r2SCAN run on ordered GaSb0.25P0.25As0.5 in Pm, 1 + 1 superlattice (remark: doubtful: it includes the strain energy of another functional's geometry) finished: ΔEf = -0.37 eV per atom
PBE+D3(BJ) run on ordered Al0.25In0.25Ga0.5Sb0.25As0.75 in P3m1, 3 + 3 superlattice (remark: doubtful: it includes the strain energy of another functional's geometry) finished: ΔEf = -0.18 eV per atom